Computed values

formula & symmetry & case & functional & remark & site energy E_site for a position adjacent to 3 Al and 3 Sb, offset 1.7 Å from the middle of the fault toward the cation-polar face [eV] \\
\hline
AlSb (aluminium antimonide) & #216 & Na interstitial at the (111) ISF, charge +1, relative to its lowest site in the bulk on the polar fault's lower-energy side & HSE06 on r2SCAN geometries (VASP) & not checked against measurements; uncertain by about 0.005 eV from the potential step across the fault & -0.295 \\